2H-SiC in P63mc, hexagonal wurtzite as starting point / GFN1-xTB (tight binding) / relative energy vs. the P3m1 polymorph: -638.6 meV per atom